Computed values

cubic CePd6Bi [Fm-3m] / GGA-PBE / density: 11.45 g/cc / signed distance to the hull of all other phases (positive above): 44 meV atom⁻¹ / energy of cohesion: 4.13 eV/atom / DOS at E$_F$: 1.04 per eV per atom
NaSrLaH$_6$ [P3, No. 143] / r²SCAN / density: 3.39 g/cc / signed distance to the hull of all other phases (positive above): 5 meV atom⁻¹ / energy of cohesion: 2.90 eV/atom
hexagonal YMn6GaGe5 [P-6m2] / r²SCAN / density: 7.10 g/cc / signed distance to the hull of all other phases (positive above): 41 meV atom⁻¹ / energy of cohesion: 3.81 eV/atom / DOS at E$_F$: 0.55 per eV per atom
CuMoO4 [P-1] / r²SCAN / density: 3.85 g/cc / signed distance to the hull of all other phases (positive above): 27 meV atom⁻¹ / energy of cohesion: 5.10 eV/atom
TiTa3C4 [I4/mmm] / r²SCAN / density: 12.19 g/cc / energy of cohesion: 8.19 eV/atom / DOS at E$_F$: 0.30 per eV per atom
SmPd5Si [P4/mmm] / GGA-PBE / density: 9.91 g/cc / DOS at E$_F$: 0.14 per eV per atom
MnSbO$_2$F [Cc, No. 9] / r2SCAN+U / density: 4.98 g/cc / signed distance to the hull of all other phases (positive above): 31 meV atom⁻¹
Ti$_4$Be$_4$Al [Immm, No. 71] / r²SCAN / density: 3.59 g/cc / DOS at E$_F$: 0.507 per eV per atom
Y5Ir2 [C2/c] / r²SCAN / density: 7.45 g/cc / signed distance to the hull of all other phases (positive above): -21 meV atom⁻¹ / energy of cohesion: 5.66 eV/atom / DOS at E$_F$: 0.92 per eV per atom
C15 TiCo$_2$ / r²SCAN / density: 7.36 g/cc / signed distance to the hull of all other phases (positive above): 48 meV atom⁻¹ / energy of cohesion: 4.94 eV/atom / DOS at E$_F$: 0.72 per eV per atom
NaCeTi$_2$O$_6$ [Pmc2$_1$, No. 26] / GGA-PBE / density: 5.06 g/cc / signed distance to the hull of all other phases (positive above): -25 meV atom⁻¹ / energy of cohesion: 6.49 eV/atom / DOS at E$_F$: 0.35 per eV per atom
Ti$_2$SiO$_6$ [I4/mmm, No. 139] / GGA-PBE / density: 4.53 g/cc / signed distance to the hull of all other phases (positive above): 666 meV atom⁻¹ / energy of cohesion: 6.06 eV/atom
K3SI [Pm-3m] / r2SCAN+rVV10 / density: 2.19 g/cc / signed distance to the hull of all other phases (positive above): 98 meV atom⁻¹ / energy of cohesion: 2.80 eV/atom
Lu4Ta2O11 [C2/m] / GGA-PBE / density: 9.86 g/cc / signed distance to the hull of all other phases (positive above): 56 meV atom⁻¹ / energy of cohesion: 7.21 eV/atom
Mn$_2$Co$_3$Ge [P$\bar{3}$m1, No. 164] / r²SCAN / density: 8.66 g/cc / energy of cohesion: 4.31 eV/atom / DOS at E$_F$: 0.28 per eV per atom
K$_4$PtSe$_5$ [Pmma, No. 51], treated as non-magnetic / r2SCAN+rVV10 / density: 4.51 g/cc / energy of cohesion: 3.31 eV/atom